Formula & Space group & System & Method & Remark & Result \\
\hline
La2IrPd(110) surface & P4/mmm & 10.1 Å film & DFT-HSE06 & - & computed band gap 0.00 eV \\
In3PSb2 & P-3m1 & neutral Sb-on-P antisite (SbP), 24-atom cell & r²SCAN+SOC & - & density of states within about 0.4 eV of the Fermi level 0.454 states/eV per atom \\
ordered Ga0.2Al0.8Sb & I-4m2 & - & TASK & - & hole mass (harmonic mean over directions) 0.200 m_e \\
Ga2AlPAs2 & Cm & Sb substitutional on As (SbAs), 1 in 10 & DFT-HSE06 & doubtful: it includes the strain energy of another functional's geometry & substitution energy 0.78 eV \\
Ca2Pt2Cd & Immm & - & DFT-PBEsol & - & volume 21.7 Å³/atom \\
ordered MoSe0.5Te1.5 & Cm & - & rVV10 & - & bulk modulus 41 GPa \\
Nb3WMo2 & Cmmm & - & DFT-r2SCAN & - & density of states within about 0.4 eV of the Fermi level 0.684 states/eV per atom \\
Sc2GeTe4 & P-1 & - & DFT (LDA) & doubtful: it includes the strain energy of another functional's geometry & formation energy -0.85 eV/atom \\